DFT results

With PBEsol on HSE06 geometries, we obtain for an O vacancy (charge 0; 2.5 Å into the amorphous HfO2 from the interface at the Ga face (0001) of GaN; nearest its centre are O at 0.8 Å, Hf at 1.9 Å and O at 2.2 Å) in a stack of HfO2 on GaN(0001) (remark: atoms' shifts narrowly missed their lab check; one small model of the interface; atoms move off their sites) an initial-state Hf 4f binding-energy shift caused by the defect (one atom 3.4 Å from the defect's centre, the lower in value of 2 sorts there) of -0.03 eV, an initial-state Hf 4f binding-energy shift caused by the defect (one atom 3.4 Å from the defect's centre, the higher in value of 2 sorts there) of 0.04 eV, an initial-state O 1s binding-energy shift caused by the defect (one atom 3.4 Å from the defect's centre) of -0.03 eV and an initial-state O 1s binding-energy shift caused by the defect (mean over 2 atoms 3.7 Å from the defect's centre) of 0.15 eV.